TaW intermetallic (No. 65), (010) face, 18.5 Å film by PBE -> D(E) averaged from about 0.2 eV below to about 0.2 eV above E_F 0.816 states/eV per atom